DFT results

Task: estimate the one-shot HSE06 on r²SCAN+rVV10 orbitals and geometries result for a free-standing (111) film of 6 cation layers cut from monoclinic (P21/c) ZrO2 (bare, doped with 2 Al for Zr and 1 O vacancy per 49 Å² cell, dopants in the outermost cation layer) (remark: the same calculation in r2SCAN+rVV10 missed its lab check).
Answer: energy change on moving Al from the slab center to the given site (negative if downhill) -0.887 eV per Al